Computed values

protonolysis reaction TaH$_{2}$(CH$_{3}$)Cl$_{2}$(g) + H$_{2}$(g) → TaH$_{3}$Cl$_{2}$(g) + CH$_{4}$(g)
functional: CCSD(T)//ωB97X-D3(BJ)
remark: the same calculation in ωB97M-V missed its lab check on activation energies; its basis overbinds saddles with such heavy atoms, so the barrier is probably too low
activation enthalpy ΔH‡ at 298 K for the singlet pathway from isolated reactants: 64.5 kJ/mol

gas-phase oxidative addition Rh(EtCp) + CH3OH → RhH(CH3O)(EtCp)
functional: PW6B95-D3(BJ)//ωB97X-D3(BJ)
remark: the same calculation in ωB97M-V missed its lab check on activation energies
activation enthalpy ΔH‡ at 298 K for the singlet pathway from isolated reactants: 1.8 kJ/mol

formation of PtH(SH)Cl2(CO)2 from PtCl2(CO)2 and H2S by gas-phase oxidative addition
functional: ωB97M-V//ωB97X-D3(BJ)
remark: this method missed its lab check on activation energies
activation enthalpy ΔH‡ at 298 K for the singlet pathway from isolated reactants: 158.6 kJ/mol

oxidative addition Ru(C$_{6}$H$_{6}$)(g) + HF(g) → RuH(C$_{6}$H$_{6}$)F(g)
functional: ωB97M-V//ωB97X-D3(BJ) (ωB97X-V for some structures)
remark: this method missed its lab check on activation energies
TS enthalpy relative to isolated reactants (triplet surface, T = 298 K): 34.7 kJ/mol

protonolysis reaction GeH$_{2}$I$_{2}$(g) + HI(g) → GeHI$_{3}$(g) + H$_{2}$(g)
functional: r²SCAN-D4//ωB97X-D3(BJ)
remark: the same calculation in ωB97M-V missed its lab check on activation energies
activation enthalpy ΔH‡ at 298 K for the singlet pathway from isolated reactants: 141.5 kJ/mol

protonolysis reaction NiCl$_{2}$(g) + HI(g) → NiClI(g) + HCl(g)
functional: PBE0-D3(BJ)//ωB97X-D3(BJ)
remark: the same calculation in ωB97M-V missed its lab check on activation energies; the saddle lies below the separated products
TS enthalpy relative to isolated reactants (triplet surface, T = 298 K): -39.1 kJ/mol

SiCl(CH$_{2}$)(CH$_{3}$)$_{2}$ + HBr abstraction channel of the gas-phase Br + SiCl(CH$_{3}$)$_{3}$ reaction
functional: ωB97M-V//ωB97X-D3(BJ)
remark: this method missed its lab check on activation energies; the saddle lies below the separated products; a lower saddle may exist
activation enthalpy at 298 K relative to the separated reactants on the doublet surface: 59.1 kJ/mol

protonolysis reaction Hf(OH)$_{3}$Cl(g) + H$_{2}$O(g) → Hf(OH)$_{4}$(g) + HCl(g)
functional: ωB97M-V//ωB97X-D3(BJ)
remark: this method missed its lab check on activation energies; the saddle lies below the separated products
activation enthalpy ΔH‡ at 298 K for the singlet pathway from isolated reactants: 19.5 kJ/mol

gas-phase protolysis Ti(N(CH3)2)4 + CH3CH(CH3)OH → Ti(CH3CH(CH3)O)(N(CH3)2)3 + HN(CH3)2
functional: PW6B95-D3(BJ)//ωB97X-D3(BJ)
remark: the same calculation in ωB97M-V missed its lab check on activation energies
activation enthalpy ΔH‡ at 298 K for the singlet pathway from isolated reactants: -10.1 kJ/mol